Simulation summary

amorphous SiO2 with 4.1 OH per 100 Å² of surface, reaction [C5H9O2]* + HfCp(NMe2)3 → NMe2* + [C5H9O2]Hf(C5H5)(NMe2)2 (HfCp(NMe2)3 = (cyclopentadienyl)tris(dimethylamido)hafnium) at a full inhibitor layer of pivalic acid (bound by tBuCOOH + OH* → C5H9O2* + H2O; 2.8 per nm²), cell footprint 1.45 nm² by r²SCAN+rVV10 (remark: not checked against measurements; one patch of a glass that a learned potential made; the slab has a lower form) => reaction energy before product desorption, relative to the separated reactants -1.17 eV, reaction energy between isolated reactants and isolated products -0.89 eV
gas-phase reaction GaH2(CF3) → GaH + CHF3 by CCSD(T)//PBE0-D3(BJ) (remark: not checked against measurements) => one-step activation enthalpy at 298 K 240.1 kJ/mol
amorphous Ga-Zn oxide (Ga:Zn = 5:1), Ga atom (bonded to 4 O; 3.92 Å from the defect) at an O vacancy holding one H (charge +1; as H on metal; the missing O was bonded to 3 Ga; nearest metals Ga at 1.8 Å, Ga at 2.2 Å, Ga at 2.4 Å, Ga at 3.3 Å and Ga at 3.5 Å) by LAK on r²SCAN geometries (remark: such values missed their lab check; a learned potential made the glass) => ⁷¹Ga NMR quadrupolar coupling parameter C_Q -15.6 MHz
Si-I, Ge-H pair (Ge_{Si}–H_{i}), charge +1, nearly C3v symmetry, local vibrational mode: the only one, an asymmetric Si-H-Ge stretch by PBEsol at r²SCAN's lattice (remark: the structure may be metastable in r2SCAN; rough, as the stretch pulls hard on its neighbours) => harmonic mode frequency ω (64-site supercell, Brillouin zone sampled at one point) 1954 cm⁻¹
(-111)-oriented monoclinic HfO2 after surface hydroxylation (2.3 × 10¹⁴ terminal and 2.3 × 10¹⁴ bridging OH groups/cm²), surface Hf atom (bonded to 6 O, and to Br of the adsorbate; 1.9 Å below the adsorbate-free surface's top heavy atom) beside the adsorbed product of the step O-HfBr3* + H2O → O-HfBr2(OH)* + HBr (earlier: HfBr4 binds at O-H and loses Br as HBr), at a coverage of 0.76/nm² by HSE06 ΔSCF on r²SCAN+rVV10 geometries (remark: its lab check passed, but had no case like this; its calibration, in a metal, may not carry over; the product may have lower forms; less sure for a transition metal in a compound) => Hf 4f7/2 XPS binding energy referred to the vacuum level of the surface before adsorption and calibrated to a single measured peak 21.47 eV
6-atom Cu cluster on Ru(0001), with a full layer of H in fcc hollows, most stable cluster geometry obtained, surface reaction not included by DFT-PBEsol (remark: the same calculation in r2SCAN+rVV10 missed its lab check; rests on an intact structure that is metastable against reacting with the surface) => fragmentation energy into adsorbed clusters of 4 and 2 atoms 0.96 eV
Mn at the Σ13 (320)[001] symmetric tilt grain boundary in fcc Cu, one Cu atom replaced by solute per 0.69 nm² of GB, 1.7 Å from the boundary plane by DFT-r2SCAN (remark: this method missed its lab check) => solute segregation energy, referenced to a substitutional site in bulk Cu (negative values favour segregation) -0.15 eV
amorphous InGaO_x (In/Ga = 3/1), O atom (neighbours Ga at 1.89 Å (which has 4 O), In at 2.29 Å (5 O), In at 2.34 Å (5 O), In at 2.36 Å (6 O)), defect-free, melt-quenched sample 2, broadened by 1 eV, energy scale aligned to the experimental peak of ZnO by r²SCAN with a full core hole (remark: not checked against measurements; a learned potential made the glass) => maximum cross-section σ_max of the 1st of 2 O K-edge absorption peaks 1.16 Mb, σ_abs at O K-edge peak 2 of 2 0.81 Mb